Q: What does r²SCAN+rVV10 give for the reaction Nb-O + CH3OH → Nb-OCH3 + H-O of one molecule with one Nb-O bond in a-Nb$_{2}$O$_{5}$ (transition structure for scission of a representative 2.05 Å bond in a 110° Nb–O–Nb bridge, target Nb bound to 7 O, departing O to 2 Nb) (remark: a learned potential made the glass; other bonds change too; the attacked bond doesn't fully break)?
A: The Bader charge of the attacked Nb is 2.83 e, the Bader charge of the leaving O is -1.17 e, the Bader charge of the molecule's O is -1.18 e and the Bader charge of the transferred H is 0.62 e.